Computed values

1. W<sub>2</sub>Sn<sub>2</sub>Te<sub>5</sub>S<sub>3</sub> [P1]: BEEF-vdW (remark: doubtful: it includes the strain energy of another functional's geometry) mixing energy relative to WSnTe<sub>4</sub> and WSnS<sub>4</sub> in the Cm structure -12.85 meV per atom